{"compound": "MnAl₂Te₄", "space_group": "I4̄2m, no. 121", "method": "r2SCAN+rVV10 and PBEsol+U", "largest thickness-shear coupling k² [%]": 0.2, "largest effective e31 of a substrate-clamped film [C/m2]": 0.05, "maximum harvesting FOM (e31,f)²/(ε_0ε_r) [GPa]": 0}
{"compound": "NaH₂AsO₄·H₂O", "space_group": "P2₁/m, no. 11", "method": "r2SCAN+rVV10 and r2SCAN", "frequency of the strongest IR mode [1/cm]": 2724, "highest infrared intensity among the vibrational modes [km/mol]": 5692, "combined IR intensity of all vibrational modes [km/mol]": 11885, "ωLO,max [1/cm]": 3558}